When freestanding 2H-WS2 (monolayer, 4% biaxial tensile strain) with one adsorbed Cl atom is calculated with HSE (remark: not checked against measurements), the binding energy of the free neutral atom to the sheet (positive if bound) is 0.53 eV. We ran r²SCAN+rVV10 on freestanding 2H-WSe2 (monolayer, 2% biaxial tensile strain) with one adsorbed F atom (remark: not checked against measurements) and found that its binding energy of the free neutral atom to the sheet (positive if bound) is 1.55 eV.